DFT results

GGA-PBE run on ScBi2SbTe6, Ga substituting for Bi (GaBi) (site 2 of 2) in a sheet, 1 in 4 (remark: doubtful: it includes the strain energy of another functional's geometry) finished: substitution energy = 0.35 eV